First-principles data

According to hybrid DFT (HSE06), a Cu-for-Y substitution (CuY) in cubic Y₂O₃ (charge -1, spin 1/2, on the Y site with 6 O at a mean 2.28 Å, about C1 symmetry, nucleus: Y with 6 O at 2.24 to 2.33 Å, 3.57 Å from the atom with the most spin) (remark: hardly checked against measurements for such a metal; the isotropic part lacks core polarization) has an isotropic part of the ⁸⁹Y hyperfine tensor of -1.02 MHz and a ⁸⁹Y dipolar hyperfine coupling constant T (A∥ = A_iso + 2T) of -0.18 MHz.
According to HSE06 on r²SCAN geometries, an O atom (bonded to 1 In and 2 Ga; 2.60 Å from the defect) at interstitial H (charge +1; as a hydroxyl; nearest metals Ga at 2.7 Å, Ga at 2.7 Å, In at 2.8 Å, In at 2.8 Å and In at 3.0 Å) in amorphous In-Ga-Zn-O (In:Ga:Zn = 4:1:1) (remark: such values missed their lab check; a learned potential made the glass) has a ¹⁷O quadrupole coupling constant (C_Q) of 5.92 MHz.
At the r²SCAN molecular dynamics level, one impact of a neutral 25 eV N atom on clean monoclinic HfO₂(1̄11) surface (θ = 0° from the surface normal, impact parameter b = 0.80 Å (O, depth 1.2 Å) and 1.59 Å (Hf, depth 1.2 Å), T_slab = 0 K, depth = 0 at the topmost host atom, negative above) (remark: one trajectory, not a mean) shows a projectile depth after 0.5 fs of -2.61 Å, a projectile depth after 3.9 fs of -1.98 Å, a projectile depth after 7.3 fs of -1.35 Å, a projectile depth after 10.7 fs of -0.72 Å, a projectile depth after 14.1 fs of -0.10 Å and a projectile depth after 18.1 fs of 0.59 Å.
At the RPBE//rev-vdW-DF2 level, CH3OH adsorbed on Ru(10-15) precovered with 0.6 cymene per nm² (1.69 nm² cell, cymene: p-cymene) (remark: the same calculation in rev-vdW-DF2 missed its lab check on clean surfaces; the search may have missed a lower arrangement of the layer) shows a chemisorption or physisorption energy (negative if bound) of -0.30 eV.
According to rev-vdW-DF2, an ordered monolayer of the alcohol C18H38O (R-OH → RO* + ½ H2, R = octadecyl) on pristine (111) facet of Au (1-molecule cell, 4.58 molecules/nm²) (remark: this kind of calculation missed its lab check; without the herringbone reconstruction) has a monolayer thickness (top atom of the uncoated surface to top atom of the molecules, excluding H) of 19.4 Å.
According to collision-limit rate theory on PBE0-D3(BJ)//ωB97X-D3(BJ), the gas-phase protonolysis SnCl₂ + HN(CH₃)₂ → Sn(N(CH₃)₂)Cl + HCl (remark: the same calculation in ωB97M-V missed its lab check on rates; no saddle was found, and the real rate may be far lower) has a base-10 logarithm of an upper limit to the limiting high-pressure rate constant k∞ in cm³ molecule⁻¹ s⁻¹ at 100 °C of -20.9, a base-10 logarithm of an upper limit to the limiting high-pressure rate constant k∞ in cm³ molecule⁻¹ s⁻¹ at 200 °C of -18.7, a base-10 logarithm of an upper limit to the limiting high-pressure rate constant k∞ in cm³ molecule⁻¹ s⁻¹ at 300 °C of -17.2 and a base-10 logarithm of an upper limit to the limiting high-pressure rate constant k∞ in cm³ molecule⁻¹ s⁻¹ at 400 °C of -16.2.
At the transition-state theory on r²SCAN+rVV10 level, the etch step *TiBr2 + HBr(g) → *TiBr2-Br + H (on 1 O), where Br is shared with Ti (HBr splitting its H-Br bond; once the site has reacted with 2 HBr) on clean (001) surface of anatase TiO₂ (in-plane supercell area: 1.28 nm2) (remark: not checked against measurements; the reference surface relaxed to a lower form; the surface is metastable, as it has a lower form) shows a log10 of the rate per vacant site in s⁻¹ for barrier crossing from the gas phase, 1 Torr and 25 °C of -7.8, a log10 of the rate per vacant site in s⁻¹ for barrier crossing from the gas phase, 1 Torr and 250 °C of -3.4, a log10 of the rate per vacant site in s⁻¹ for barrier crossing from the gas phase, 1 Torr and 600 °C of -1.0, a log10 of the kinetic constant in s⁻¹ for the adsorbed molecule passing over the barrier at 25 °C of -2.7, a log10 of the kinetic constant in s⁻¹ for the adsorbed molecule passing over the barrier at 250 °C of 3.5 and a log10 of the kinetic constant in s⁻¹ for the adsorbed molecule passing over the barrier at 600 °C of 6.8.
At the HSE06 on r²SCAN geometries level, a Zn atom (bonded to 4 O at 1.96 to 2.11 Å) in amorphous indium zinc oxide with an atomic In:Zn ratio of 1:2 (non-defective cell, melt-quench realization 5) (remark: such values missed their lab check; a learned potential made the glass; the sign means little, as η is near 1) shows a ⁶⁷Zn quadrupolar coupling constant C_Q of 23.0 MHz.
At the DFT (r2SCAN) level, an In atom (bonded to 5 O at 2.04 to 2.20 Å) in amorphous In-Ga-Zn-O (In:Ga:Zn = 3:1:1) (non-defective cell, melt-quench realization 6) (remark: such values missed their lab check, which had only other elements; a learned potential made the glass) shows a ¹¹⁵In quadrupolar coupling constant C_Q of 322 MHz and an EFG tensor asymmetry of 0.60.
At the rev-vdW-DF2 level, Al(N(CH3)3) adsorbed on Al/Cu-terminated η2-CuAl(001) (axes b < c < a) (remark: this method missed its lab check) shows a formation energy relative to Al(s), CH₄(g), NH₃(g) and H₂(g) of 1.68 eV.
According to r²SCAN+rVV10 with HSE06 band edges, Li on Mo's site in 3R-MoS2 (R3m) (remark: a charge may not be stable) has a lowest stable charge state q of -3 e.
At the hybrid DFT (HSE06) level, a W-for-Sb substitution (WSb) in monoclinic Bi1 Sb1 Te3 (P2/m) (atomically ordered alloy) (remark: a charge may not be stable; a further charge may be stable; this method missed its lab check) shows a highest stable charge state of 1 e and a lowest stable charge state q of 0.00 e.
According to rev-vdW-DF2, AlH3I adsorbed on Al/Cu-terminated θ-CuAl2(101) has a net charge of the adsorbed species by Bader analysis of -0.77 e, a ΔWF on adsorption, 1.41 nm² per adsorbate of 0.07 eV and a highest harmonic wavenumber of the adsorbate of 1889 1/cm.
According to r²SCAN on HSE06 geometries, the vacancy–Ca complex (VGa–CaGa) in β-Ga₂O₃ (charge -1, spin 1/2, on the Ga site with 4 O at a mean 1.84 Å and the Ga site with 6 O at a mean 2.00 Å, about C1 symmetry, nucleus: Ga with 4 O at 1.80 to 1.97 Å, 2.71 Å from the atom with the most spin) has a ⁶⁹Ga nuclear quadrupole coupling eQV_zz/h of 45.1 MHz and a local spin population from Voronoi analysis of -0.004 electrons.
According to RPBE//rev-vdW-DF2, the reaction OH* → H* + O* on Ni/Si-terminated NiSi(111) precovered with 13.0 O per nm² (periodic surface cell of 1.16 square nanometres) (remark: the surface itself rearranges; the layer rearranges into a lower form than its reference; an adsorbed state may be short-lived; the layer has a lower arrangement that the search missed; may include a further rebuilding of the surface) has an activation energy of the reverse reaction from the separately adsorbed products of 0.99 eV.
At the hybrid DFT (HSE06) level, monoclinic HfO₂, space group P21/c, anion-doped with carbon (1.56% of anion sites) and containing 1.56% compensating oxygen vacancies (Hf₃₂CO₆₂ cell at its equilibrium lattice parameters) shows a ⟨ε^S⟩, static relative permittivity of 17.0, a lowest eigenvalue of the clamped static dielectric tensor of 14.7, an intermediate principal component of the static permittivity tensor (clamped) of 17.6 and a largest principal static relative permittivity ε^S of 18.7.